DFT results

When hydridodimethylaluminium adsorbed on a full inhibitor layer of aniline (bound by aniline → C6H6N* + ½ H2; 5.4 per nm²), less one molecule per cell, on Cu(111) (clean surface) (1.48 nm² cell) is calculated with r²SCAN+rVV10, the minimum Al(molecule)–C(inhibitor) distance is 2.51 angstrom, the z(Al, precursor) − z(top heavy atom, undisturbed layer) is 1.7 angstrom and the adsorbate net charge from Bader analysis is -0.01 e.
When the reaction O-H* + Ru(tmm)(CO)3 → O-Ru(CO)3(tmm·H)* (Ru(tmm)(CO)3 = tricarbonyl(trimethylenemethane)ruthenium) at a full inhibitor layer of (dimethylamino)trimethylsilane (bound by SiMe3(NMe2) + H* → SiC3H9* + C2H7N; 2.5 per nm²) on α-cristobalite SiO2(101) with 4.9 single silanols per nm² (1.63 nm² cell, gas at 10 Pa) is calculated with transition-state theory on ωB97M-V//r²SCAN+rVV10 (remark: not checked against measurements; from a constrained structure, not a true saddle; with estimated vibrations), the activation energy for reaction out of the adsorbed state from the Arrhenius equation at 250 °C is 2.19 eV, the common logarithm of the forward reaction rate coefficient (per second, from the adsorbed state) at 250 °C is -8.7, the log10 of the reverse rate constant in s⁻¹ at 250 °C is 3.1 and the log10 of the forward rate per site in s⁻¹ at 250 °C, ignoring the reverse reaction is -18.1.
When the reaction NiCp2 → C10H9Ni* + H* (by C-H scission, with the H going to the surface's N; NiCp2 = bis(cyclopentadienyl)nickel) on bare (100) face of TiN (1.16 nm² cell) is calculated with RPBE//r²SCAN+rVV10 (remark: r2SCAN+rVV10 missed its lab check on barriers; a higher saddle may lie on the way; a lower path may exist), the ΔE‡ relative to the separated reactants is 1.47 eV.
We ran transition-state theory on rev-vdW-DF2//r²SCAN+rVV10 on the reaction Ru(tmm)(CO)3 → Ru(tmm)(CO)2* + CO* (Ru(tmm)(CO)3 = tricarbonyl(trimethylenemethane)ruthenium) on tungsten (110) surface with an ordered (2×1) oxygen adlayer in three-fold hollows at half-monolayer coverage (1.13 nm² cell, gas at 10 Pa) (remark: this method missed its lab check on sticking probabilities; a bond of the adsorbed molecule is much longer than in the gas; a lower path may exist; a lower, reacted state exists; the saddle may be that of another motion) and found that its activation energy for reaction out of the adsorbed state from the Arrhenius equation at 250 °C is 0.23 eV, its common logarithm of the forward reaction rate coefficient (per second, from the adsorbed state) at 250 °C is 10.7 and its log10 of the forward rate per site in s⁻¹ at 250 °C, ignoring the reverse reaction is 2.4.